Q: What does optB88-vdW give for ordered Ti$_{0.75}$Hf$_{0.25}$ (space group P6$_3$/mmc)?
A: The V/N is 18.3 Å3/atom.

Q: What does LAK give for CaSn2Sb (space group P4/mmm) (remark: doubtful: it includes the strain energy of another functional's geometry)?
A: The E$_f$ is -0.21 eV/atom.

Q: What does r2SCAN+D3(BJ)-ATM give for Zn$_2$GeTe$_4$ (space group I$\bar{4}$2m)?
A: The directionally averaged hole effective mass (harmonic mean) is 0.387 m_0.

Task: estimate the r²SCAN result for InGaPSb (space group P3m1) (ε$_{biax}$ = -3% in the (0001) plane, all other strains zero).
Answer: density of states N(E) averaged over approximately E$_F$ ± 0.2 eV 0.156 states/eV per atom, average v$_F$ 3.720 10⁵ m/s, ΔE vs. the undeformed cell 20.87 meV/atom and mean in-plane normal stress in the tension-positive convention -4.158 GPa

Task: estimate the HSE06 result for MgZr$_4$InC$_2$ (space group P$\bar{6}$m2).
Answer: lowest zone-center optical phonon frequency (negative if imaginary) 47.34 cm⁻¹

Task: estimate the PBEsol result for MgAg$_2$SnS$_4$ (space group P$\bar{4}$2m).
Answer: lowest zone-center optical phonon frequency (negative if imaginary) 20.13 cm⁻¹

Task: estimate the HSE06 result for TaW4Nb (space group Cmm2).
Answer: density of states N(E) averaged over approximately E$_F$ ± 0.2 eV 0.439 states/eV per atom

Q: What does PBE0-1/3+SOC give for NaScS$_2$O$_8$ (space group P$\bar{3}$m1)?
A: The calculated smallest direct gap is 7.832 eV.

Task: estimate the PET-OMat-S (machine-learned potential) result for YPt$_5$Al$_2$ (space group I4/mmm).
Answer: lowest zone-center optical phonon frequency (negative if imaginary) 71.72 cm⁻¹

Task: estimate the HSE06+D3 result for GeIBr$_2$ (space group C2/m) (4 GPa).
Answer: calculated smallest direct gap 3.139 eV

Task: estimate the PBEsol+D3(BJ) result for KBaP (space group F$\bar{4}$3m) (remark: doubtful).
Answer: m$_e$* 0.26 m_0

Task: estimate the HSE06 result for CuO (space group P4$_2$/mmc) (-2.4% axial strain in the [100] direction).
Answer: lowest zone-center optical phonon frequency (negative if imaginary) 167.7 cm⁻¹